r²SCAN+rVV10 run on Ca-doped rocksalt ZnS with 33.3% of the cation sites substituted, fully relaxed, single Zn₃₂Ca₁₆S₄₈ SQS finished: mean net Bader charge of Zn = 1.00 e, mean net Bader charge of Ca = 1.50 e, mean net Bader charge of S = -1.17 e
r²SCAN+rVV10 run on layered hexagonal phase of ZnO with a calcium cation fraction of 16.7%, constrained to stay flat, fully relaxed, single Zn₄₀Ca₈O₄₈ SQS finished: mean net Bader charge of Zn = 1.29 e, mean net Bader charge of Ca = 1.52 e, mean net Bader charge of O = -1.33 e
r²SCAN+rVV10 run on Se-substituted zinc blende Zn₀.₆₇Mg₀.₃₃O (2.08% of anion sites), fully relaxed, single Zn₃₂Mg₁₆O₄₇Se SQS finished: mean net Bader charge of Zn = 1.25 e, mean net Bader charge of Mg = 1.73 e, mean net Bader charge of O = -1.42 e, mean net Bader charge of Se = -0.90 e
r²SCAN+rVV10 run on Se-substituted zinc blende Zn₀.₆₇Mg₀.₃₃O (4.17% of anion sites), fully relaxed, single Zn₃₂Mg₁₆O₄₆Se₂ SQS finished: mean net Bader charge of Zn = 1.24 e, mean net Bader charge of Mg = 1.73 e, mean net Bader charge of O = -1.42 e, mean net Bader charge of Se = -0.89 e
r²SCAN+rVV10 run on Ce-doped zinc-blende ZnO (2.08% of cation sites) with 2.08% compensating cation vacancies, fully relaxed, single Zn₄₆CeO₄₈ SQS finished: mean net Bader charge of Zn = 1.28 e, mean net Bader charge of Ce = 2.35 e, mean net Bader charge of O = -1.28 e
r²SCAN+rVV10 run on zinc-blende-type ZnS alloyed with Mg at a cation fraction of 25%, fully relaxed, single Zn₃₆Mg₁₂S₄₈ SQS finished: mean net Bader charge of Zn = 0.97 e, mean net Bader charge of Mg = 1.67 e, mean net Bader charge of S = -1.14 e